Simulation summary

With r²SCAN, we obtain for the (100) surface of Mg3MnO4 [I4/mmm] (4.3 Å film) (remark: not the ground state) a surface energy of 0.95 J/m².